First-principles data

## S-decorated Σ5 (210)[001] symmetric tilt GB in face-centred cubic Rh, boundary loaded with 1.24 solute atoms per nm²
RPBE results
remark: the same calculation in r2SCAN missed its lab check
E_seg at the most stable site (reference: most stable site in bulk Rh, negative = bound): -1.66 eV